First-principles data

Within vdW-DF2, the (10-11) surface of ilmenite-type LiNbO3 in R-3 (13.0 Å film) is found to have a valence band maximum below the vacuum level of 7.67 eV.